Within DFT (r2SCAN), B6AsP5 (P3m1, #156) is found to have a net magnetic moment μ of 0.00 μB per atom.

Pb3Ca2O8 (C2/m, #12) was studied in hybrid DFT (HSE06), where its calculated energy band gap equals 2.47 eV.

Within r2SCAN+rVV10, a (001)-oriented surface of NbLi3S4 (I-42m, #121) is found to have a surface energy of 0.42 J/m2.

A (101)-oriented surface of cesium tetrathioarsenate (Cs3AsS4) (Pnma, #62) was studied in r2SCAN+rVV10, where its surface energy equals 0.32 J/m2.

Within DFT (r2SCAN), Nb5In4CuO20 (P-1, #2) is found to have a G of 56 GPa and an elastic modulus (E) of 150 GPa.

Ni13Ca4 (R-3m, #166) was studied in DFT (r2SCAN), where its calculated energy band gap equals 0.00 eV.

BaHf2SnSe2S4 (Pmn21) was studied in a learned potential, on slabs that it relaxed and DFT didn't, where its average surface energy of the equilibrium crystal shape from slabs relaxed with a machine-learned potential rather than DFT equals 0.57 J/m2, its surface area share of the dominant form in the equilibrium morphology (slabs relaxed by ML potential, not DFT) equals 27 %, its Wulff shape flatness (MLIP-relaxed slabs, no DFT relaxation) equals 1.02, its Wulff shape elongation (MLIP-relaxed slabs, no DFT relaxation) equals 1.13 and its equilibrium morphology sphericity (slabs optimised by ML potential, not by DFT) equals 0.92.

TaHfSi (Pnma, #62) was studied in DFT (r2SCAN), where its density equals 12.25 g/cm^3, its formation energy with respect to competing phases equals -37 meV/atom, its energy of cohesion equals 7.07 eV atom⁻¹ and its electronic density of states at the Fermi level N(E_F) equals 0.47 per eV per atom.

Si2O3Cl2 (R-3) was studied in r2SCAN+rVV10, where its G equals 4 GPa and its elastic modulus (E) equals 10 GPa.

VTaO4 (P-421m, #113) was studied in hybrid DFT (HSE06), where its calculated energy band gap equals 2.82 eV.

TiScSi (P-62m, #189) was studied in DFT (r2SCAN), where its maximum local magnetic moment equals 0.48 μ_B, its saturation magnetic polarisation J_s equals 0.23 T, its modulus of the electron spin polarization P(E_F) equals 37 % and its lowest energy among non-FM spin configurations, referenced to FM equals 5 meV per magnetic atom.

The (100) surface of InGaAs2 (Pmc21) was studied in DFT (r2SCAN), where its surface energy equals 0.53 J/m2.

CoZnO3 (C2/c, #15) was studied in hybrid DFT (HSE06), where its maximum local magnetic moment equals 0.85 μ_B, its saturation magnetic polarisation J_s equals 0.00 T and its lowest energy among non-FM spin configurations, referenced to FM equals -7 meV per magnetic atom.

The (20-21) surface of Ba3InRu2O9 (P63/mmc) was studied in DFT (r2SCAN) (remark: may be polar), where its surface energy equals 1.02 J/m2.

Within DFT (r2SCAN), a neutral vacancy on the Ir sublattice in Ir2Si (Pnma, #62) (Ir-rich limit) is found to have an E_form of 0.89 eV.

Within DFT (r2SCAN), Zr5Ge3 (I4/mcm, #140) is found to have a G of 77 GPa and an elastic modulus (E) of 191 GPa.